Calculated properties

trigonal AuGeBi (space group P3m1)
functional: PET-OMat-S (machine-learned potential)
remark: doubtful: it relaxed to a cell whose proportions differ from the given one's by over 8%
atomic volume: 24.4 Å3/atom

rhombohedral InAlS$_{3}$ (indium aluminum sulfide) (space group R32)
functional: r²SCAN
average electron effective mass: 0.16 m_0

orthorhombic Ga$_{3}$AlPAs$_{3}$ (space group Amm2)
functional: HSE06
calculated band gap: 1.73 eV

orthorhombic LaYBi$_{2}$O$_{4}$Se$_{2}$ (space group Amm2)
functional: HISS
remark: doubtful: it includes the strain energy of another functional's geometry
energy of mixing ΔE$_{mix}$ (reference states: LaBiO$_{2}$Se and YBiO$_{2}$Se, both in space group I4mm): 3.199 meV atom⁻¹

Y2MgAl (space group P4/mmm), on the lattice of Y2ZnAl
functional: WC
electronic density of states near the Fermi level (within about 0.2 eV): 0.692 states/eV per atom
⟨v$_{F}$⟩: 2.853 10⁵ m/s

rhombohedral RbCd$_{4}$P$_{2}$Bi (space group R$\bar{3}$m)
functional: PBEsol
remark: without LO-TO splitting
highest-frequency Γ mode without LO–TO splitting: 261 cm⁻¹

rhombohedral H$_{3}$SBr (space group R3m), [1$\bar{1}$00] axis strained uniaxially by -3%
functional: optB88-vdW
remark: without LO-TO splitting
highest-frequency Γ mode without LO–TO splitting: 2182 cm⁻¹

trigonal Al$_{6}$PAs$_{4}$Sb (space group P3m1)
functional: r²SCAN
average electron effective mass: 0.39 m_0

CsRbH2I4 (space group I422)
functional: HSE06
average electron effective mass: 0.32 m_0

hexagonal RbZnBi intermetallic (space group P$\bar{6}$m2)
functional: PET-OMat-S (machine-learned potential)
shear modulus (VRH average): 11.85 GPa
Young's modulus (Voigt–Reuss–Hill average): 29.14 GPa
stiffness matrix element C11: 52.46 GPa
stiffness matrix element C12: 14.07 GPa
stiffness matrix element C13: 3.79 GPa
stiffness matrix element C33: 26.09 GPa

cubic HfPdAgGa intermetallic (space group F$\bar{4}$3m)
functional: PBEsol
softest optical mode frequency at q = 0 (negative if unstable): 105.5 cm⁻¹

Lu3S2 (space group R-3m)
functional: BEEF-vdW
electronic density of states near the Fermi level (within about 0.2 eV): 0.702 states/eV per atom